{"compound": "amorphous Si44Se56", "method": "r²SCAN+rVV10", "remark": "a learned potential made the glass", "density [g/cm³]": 3.191, "Young's modulus [GPa]": 23.245, "mean coordination": 2.883, "mean bond length [Å]": 2.310, "formation energy [eV/atom]": -0.291}
{"compound": "amorphous Sb34Sn8Se58", "method": "r²SCAN+rVV10", "remark": "a learned potential made the glass", "density [g/cm³]": 5.297, "Young's modulus [GPa]": 20.935, "mean coordination": 2.640, "mean bond length [Å]": 2.676, "formation energy [eV/atom]": -0.219}
{"compound": "amorphous In72Zn17Al11 oxide", "method": "r²SCAN+rVV10", "remark": "a learned potential made the glass", "density [g/cm³]": 6.354, "Young's modulus [GPa]": 107.004, "mean coordination of the cations": 5.252, "mean bond length [Å]": 2.098, "formation energy [eV/atom]": -1.904}
{"compound": "amorphous Sb-Se-As (39 at.% Se and 19 at.% As, balance Sb)", "method": "r²SCAN+rVV10", "remark": "a learned potential made the glass", "density [g/cm³]": 5.37}
{"compound": "amorphous Sb-Te-Se (28 at.% Te and 16 at.% Se, balance Sb)", "method": "r²SCAN+rVV10", "remark": "a learned potential made the glass", "density [g/cm³]": 5.890, "Young's modulus [GPa]": 24.443, "mean coordination": 2.760, "mean bond length [Å]": 2.845, "formation energy [eV/atom]": -0.005}
{"compound": "Ta-Co-Al-Si glass (22 at.% Co, 9 at.% Al and 8 at.% Si, balance Ta)", "method": "r2SCAN", "remark": "a learned potential made the glass; some cells are partly ordered", "density [g/cm³]": 13.4}
{"compound": "Co-Ta-P glass (14 at.% Ta and 9 at.% P, balance Co)", "method": "r2SCAN", "remark": "a learned potential made the glass", "density [g/cm³]": 10.380, "mean coordination": 12.49, "mean bond length [Å]": 2.566, "formation energy [eV/atom]": -0.046}
{"compound": "amorphous Hf-Lu-Sr-O (cation ratio Hf:Lu:Sr = 85:9:6)", "method": "r²SCAN+rVV10", "remark": "a learned potential made the glass", "density [g/cm³]": 9.09}
{"compound": "amorphous Si17.1Al9.1Sc9.1Y4.4O44.6N15.7", "method": "a learned potential", "density [g/cm³]": 3.291, "number density [atoms/nm³]": 80.594, "mean coordination of the cations": 4.747}
{"compound": "amorphous Si84Sr16 oxide", "method": "r²SCAN+rVV10", "remark": "a learned potential made the glass", "density [g/cm³]": 2.681, "Young's modulus [GPa]": 61.073, "mean coordination of the cations": 4.340, "mean bond length [Å]": 1.846, "formation energy [eV/atom]": -3.035}
{"compound": "amorphous Si73Y27 oxynitride with 48% N", "method": "r²SCAN+rVV10", "remark": "a learned potential made the glass", "density [g/cm³]": 3.61}
{"compound": "amorphous Co84Y16", "method": "r2SCAN", "remark": "a learned potential made the glass", "density [g/cm³]": 7.66}